First-principles data

Formula & Symmetry & Case & Functional & Remark & Result \\
\hline
CaY$_{2}$InS & P4/mmm, #123 & - & DFT (PBEsol) & - & density of states within about 0.2 eV of the Fermi level 0.428 states/eV per atom; shear modulus (Hill average) 37.77 GPa; Young's modulus (Hill average) 93.67 GPa; elastic constant C11 164.8 GPa; elastic constant C12 17.57 GPa; elastic constant C13 11.71 GPa \\
TiTa$_{2}$NbC$_{4}$ & P4/mmm, #123 & - & mBEEF & doubtful & density of states within about 0.2 eV of the Fermi level 0.327 states/eV per atom \\
CuZnSn$_{2}$O$_{6}$ & R3, #146 & - & AM05 & - & density of states within about 0.2 eV of the Fermi level 0.409 states/eV per atom; spin polarisation near the Fermi level -99.84 %; largest spin moment on one atom 0.618 μB \\
Zr$_{2}$PdSb$_{3}$ & P$\bar{4}$m2, #115 & - & DFT (PBEsol) & - & density of states within about 0.2 eV of the Fermi level 0.537 states/eV per atom; Drude plasma energy (mean over directions) 3.750 eV; Drude plasma energy (in the basal plane) 4.452 eV; Drude plasma energy (along c) 1.599 eV; resistivity times mean free path, ρλ (mean over directions) 19.82 10⁻¹⁶ Ω m²; resistivity times mean free path, ρλ (in the basal plane) 14.61 10⁻¹⁶ Ω m² \\
MgCuZn & Pm, #6 & - & AM05 & - & density of states within about 0.2 eV of the Fermi level 0.236 states/eV per atom \\
SnZr$_{3}$ & I4/mmm, #139 & - & DFT (PBEsol) & - & density of states within about 0.2 eV of the Fermi level 1.040 states/eV per atom; mean Fermi velocity 3.227 10⁵ m/s; Drude plasma energy (mean over directions) 4.000 eV; Drude plasma energy (in the basal plane) 4.234 eV; Drude plasma energy (along c) 3.484 eV; resistivity times mean free path, ρλ (mean over directions) 12.31 10⁻¹⁶ Ω m² \\
Sc2ZrIn & P4/mmm & -2% biaxial strain in the (001) plane & mBEEF & - & density of states within about 0.2 eV of the Fermi level 0.886 states/eV per atom; mean Fermi velocity 2.908 10⁵ m/s; mean in-plane stress, positive in tension -1.805 GPa \\
Mn$_{2}$CoIn & F$\bar{4}$3m, #216 & -1.5% equibiaxial strain in (111) & hybrid DFT (HSE06) & not the ground state & density of states within about 0.2 eV of the Fermi level 0.527 states/eV per atom; spin polarisation near the Fermi level -58.99 %; largest spin moment on one atom 4.358 μB \\
Ta2V3Ni & R-3m & - & hybrid DFT (HSE06) & - & density of states within about 0.2 eV of the Fermi level 0.879 states/eV per atom \\
YZrSnC & P63mc & - & TPSS & - & density of states within about 0.2 eV of the Fermi level 0.267 states/eV per atom \\
LaY$_{2}$NC$_{2}$ & P$\bar{3}$m1, #164 & -1% equibiaxial strain in (0001) & DFT (r2SCAN) & - & density of states within about 0.2 eV of the Fermi level 1.050 states/eV per atom; energy relative to the unstrained cell 2.562 meV/atom; mean in-plane stress, positive in tension -2.472 GPa \\
Mg$_{2}$Y & P6/mmm, #191 & - & vdW-DF-cx & - & density of states within about 0.2 eV of the Fermi level 0.791 states/eV per atom; mean Fermi velocity 4.289 10⁵ m/s; Drude plasma energy (mean over directions) 4.380 eV; Drude plasma energy (in the basal plane) 3.874 eV; Drude plasma energy (along c) 5.247 eV; resistivity times mean free path, ρλ (mean over directions) 13.48 10⁻¹⁶ Ω m² \\
CaYPt$_{4}$In$_{2}$ & P$\bar{6}$m2, #187 & - & optB88-vdW & - & density of states within about 0.2 eV of the Fermi level 0.387 states/eV per atom \\
In2SnSTe2 & P3m1 & on the lattice of In2GeSTe2 & DFT-LDA & - & density of states within about 0.2 eV of the Fermi level 0.501 states/eV per atom \\
BaIr2B2 & Fddd & - & r2SCAN+SOC & - & density of states within about 0.2 eV of the Fermi level 0.207 states/eV per atom \\
CaLaPt2Zn2 & P-3m1 & on the lattice of SrLaPt2Zn2 & DFT (PBEsol) & doubtful & density of states within about 0.2 eV of the Fermi level 0.604 states/eV per atom \\